Computed values

crystal & symmetry & case & method & remark & result \\
\hline
Zr5Si4 & R-3m & +0.75% biaxial strain in the (0001) plane & DFT (PBEsol) & doubtful & strain-induced change in total energy 0.614 meV per atom \\
cassiterite (SnO$_2$) & - & shear strain of +0.75% between the [110] and [001] directions & DFT (PBEsol) & - & strain-induced change in total energy 0.052 meV per atom; shear stress σ$_s$ 0.684 GPa \\
AgCO$_3$ & R$\bar{3}$c & (0001)-plane biaxial strain: +3% & CHGNet 0.3.0 (machine-learned potential) & - & mean atomic volume 12.2 A^3/atom \\
ordered AgTe$_{0.25}$Se$_{0.25}$S$_{1.5}$ & P1 & - & WC & - & calculated min. direct gap 1.177 eV \\
MoVSi & Pnma & - & HSE06 hybrid DFT & - & density of states within about 0.4 eV of the Fermi energy 0.479 states/eV per atom \\
Mn$_2$CoPd$_9$ & I4/mmm & I4/mmm ordered phase, 67% dissimilar pairs & r2SCAN meta-GGA & doubtful: it includes the strain energy of another functional's geometry & energy relative to the P4/mmm ordering -3.662 meV per atom \\
HgZn$_6$S$_7$ & R3m & - & r2SCAN+rVV10 & - & average electron effective mass 0.19 m₀ \\
Ru$_3$Rh$_2$Co$_2$ & R$\bar{3}$m & - & MACE-MPA-0 (machine-learned potential) & - & C$_{44}$ 121.7 GPa; Poisson's ratio (Hill) 0.264; longitudinal acoustic velocity (polycrystalline average) 6.338 km s⁻¹; polycrystalline transverse sound velocity 3.590 km s⁻¹; Debye temperature from elastic wave velocities 501.2 K \\